Cr3 Fe3 N16 W8 [R-3m, rhombohedral] was studied in r²SCAN, where its maximum local magnetic moment equals 3.50 μ_B, its Js equals 0.38 T, its absolute value of the spin polarization at EF equals 50 % and its energetic preference for ferromagnetism over the lowest-lying alternative ordering equals -33 meV per magnetic atom.
Cr1 Ge5 Se1 Te6 [R3m, rhombohedral] was studied in r²SCAN (remark: the magnetic order is undecided), where its maximum local magnetic moment equals 3.17 μ_B, its Js equals 0.00 T, its absolute value of the spin polarization at EF equals 0.00 % and its energetic preference for ferromagnetism over the lowest-lying alternative ordering equals -1 meV per magnetic atom.
Within r²SCAN, Co1 Si1 V1 [Pnma, orthorhombic] is found to have a maximum local magnetic moment of 1.05 μ_B, a Js of 0.00 T and an energetic preference for ferromagnetism over the lowest-lying alternative ordering of -29 meV per magnetic atom.
Cr1 Lu2 O7 Ta1 [Imma, orthorhombic] was studied in r2SCAN+U, where its maximum local magnetic moment equals 2.46 μ_B, its Js equals 0.00 T and its energetic preference for ferromagnetism over the lowest-lying alternative ordering equals -1 meV per magnetic atom.
MnN (manganese mononitride) [P63mc, hexagonal] was studied in r²SCAN (remark: the magnetic order is undecided), where its maximum local magnetic moment equals 3.00 μ_B, its Js equals 0.00 T and its absolute value of the spin polarization at EF equals 0.00 %. When MnN (θ, tetragonally distorted rocksalt, I4/mmm) is measured, the ordered moment is 3.3 μB (for Mn, 298 K, neutron powder diffraction).
Fe3 Mn3 Si2 [R3m, rhombohedral] was studied in r²SCAN (remark: the magnetic order is undecided), where its maximum local magnetic moment equals 3.01 μ_B, its Js equals 0.00 T, its absolute value of the spin polarization at EF equals 0.00 % and its energetic preference for ferromagnetism over the lowest-lying alternative ordering equals -2 meV per magnetic atom.
Within r²SCAN, Ba5 Nb2 O9 [P63/mmc, hexagonal] is found to have a maximum local magnetic moment of 0.03 μ_B and a Js of 0.00 T.
Within r²SCAN, Al1 Hf2 Mn2 N5 [R3m, rhombohedral] is found to have a maximum local magnetic moment of 3.69 μ_B, a Js of 0.00 T and an energetic preference for ferromagnetism over the lowest-lying alternative ordering of -336 meV per magnetic atom.